Computed values

| Crystal | Space group | System | Theory | Result |
|---|---|---|---|---|
| cubic Co2O3 (cobalt(III) oxide) | #206 | - | r2SCAN meta-GGA | computed minimum direct band gap 0.898 eV |
| RbAgSiCl6 | P312 | at 2 GPa | HSE06 hybrid DFT | computed minimum direct band gap 4.359 eV; median optical transition energy 11.16 eV |
| monoclinic ordered NaInS1.5Te0.5 | #5 | on the lattice of Ag2In2S3Te | HSE06 hybrid DFT | computed minimum direct band gap 2.906 eV; direction-averaged hole mass m_h (harmonic mean) 0.783 m_e |
| La2ScAlO6 | R-3 | - | GW (G₀W₀@PBE) | computed minimum direct band gap 7.278 eV; median optical transition energy 11.51 eV |
| trigonal La2Y3ScS9 | #156 | - | HSE06 hybrid DFT | computed minimum direct band gap 2.497 eV |
| rhombohedral Ga2Al2B3N7 | #160 | - | GGA-PBEsol | computed minimum direct band gap 2.847 eV |
| tetragonal ordered Ga0.2Al0.8As0.8Sb0.2 | #119 | - | HSE06 hybrid DFT | computed minimum direct band gap 1.620 eV |
| triclinic ordered PdSi2.5Ge0.5P2 | #1 | -4.5% uniaxial strain along [010], other dimensions held | HSE06 hybrid DFT | computed minimum direct band gap 1.401 eV; energy relative to the unstrained structure 28.10 meV/atom; uniaxial tensile stress (negative in compression) -12.02 GPa |